DFT results

At the r2SCAN+rVV10 level, RbAgHCl3 [C2/m] shows an energy above the convex hull of 89 meV atom⁻¹, an E_coh per atom of 2.85 eV per atom and a mass density of 3.27 g/cm³.
At the r²SCAN level, SrCaLa2Co [P4/mmm, no. 123] shows a PDOS(EF) of strontium 4d orbitals per eV per atom of Sr of 0.63, a PDOS(EF) of calcium 3d orbitals per eV per atom of Ca of 0.64, a PDOS(EF) of lanthanum 5d orbitals per eV per atom of La of 1.04, a PDOS(EF) of lanthanum 4f orbitals per eV per atom of La of 0.097 and a PDOS(EF) of cobalt 3d orbitals per eV per atom of Co of 0.35.
According to r²SCAN, Ca3Cu2Zn9 [Immm, no. 71] has a spectral width of the hyperbolic regime of 0.00 eV and an average imaginary part of the interband relative permittivity (800–2500 nm) of 50.
According to r²SCAN, Hf3Pd2Zn7 [R-3m] has a magnetic polarization J of 0.13 T and a P(EF) of -1 %.
According to r²SCAN, GeAs2O4 [P2_1/c, no. 14] has a heat of formation of -1.24 eV per atom.
According to r²SCAN, Sr3Ga3N5 [P-1, no. 2] has a Ga 4s orbital occupancy per atom of 0.8, a centroid of the occupied Ga 4s PDOS (E_VBM = 0) of -7.24 eV, a Ga 4p orbital occupancy per atom of 1.1, a centroid of the occupied Ga 4p PDOS (E_VBM = 0) of -3.37 eV, a N 2p orbital occupancy per atom of 4.5 and a centroid of the occupied N 2p PDOS (E_VBM = 0) of -1.82 eV.
According to r²SCAN, Tl2CaF4 [I4/mmm, no. 139] has an energy offset between the first and second valence bands of 0.00 eV.
According to r²SCAN, MoMnFe [Imma, no. 74] has an average Bader charge of Mo of 0.31 e, an average Bader charge of Mn of 0.06 e and an average Bader charge of Fe of -0.37 e.
At the r²SCAN level, MoNi12Ge3 [P4/mmm, no. 123] shows an average QTAIM atomic volume of Mo of 12.6 Å3, an average QTAIM atomic volume of Ni of 10.7 Å3 and an average QTAIM atomic volume of Ge of 12.5 Å3.
According to r²SCAN, LuRhIn5 [P4/mmm, no. 123] has a theoretical band gap of 0.00 eV.
According to r²SCAN, Ra2AcOsO6 [Fm-3m, no. 225] has an electron density-of-states effective mass of 1.3 m_0, an effective density of states in the conduction band at 300 K of 3.8e+19 per cm³, an energy separation to the next conduction band of the same spin of 0.52 eV, a hole effective mass of 2.3 m_0, a density of states effective mass of holes of 3.3 m_0 and a Nv at 300 K of 1.5e+20 per cm³.
According to r²SCAN, Na4Ce3BiS8 [R-3m] has a magnetic polarization J of 0.030 T.
At the r²SCAN level, TmCr4Al8 [I4/mmm, no. 139] shows a shear modulus μ of 86.5 GPa, an E of 201 GPa, a Poisson ratio (ν) of 0.16, a mass density of 4.72 g/cm³, a bulk modulus under hydrostatic loading of 98.4 GPa and a universal elastic anisotropy (AU) of 0.07.
At the r²SCAN level, Sc2Mg2Rh3 [R-3m, no. 166] shows a bulk modulus B of 100 GPa.
At the r2SCAN+U level, Ni3Sb4O6F6 [I-43m] shows a bulk modulus B of 84 GPa.
At the r²SCAN level, Ca2LaMg2In2 [R-3m, no. 166] shows a La 5d orbital occupancy per atom of 2.4, a DOS-weighted average of E − EF over occupied La 5d states of -1.57 eV, a La 4f orbital occupancy per atom of 0.1, a DOS-weighted average of E − EF over occupied La 4f states of -0.99 eV, an In 5s orbital occupancy per atom of 1.5 and a DOS-weighted average of E − EF over occupied In 5s states of -5.60 eV.